When tetragonal ScAuAg (space group P4/mmm, tetragonal) is calculated with DFT-r2SCAN, the volume is 18.4 A^3/atom. We ran rVV10 on thiourea (CH$_{4}$N$_{2}$S) phase VI (at 4 GPa) and found that its volume is 8.9 A^3/atom.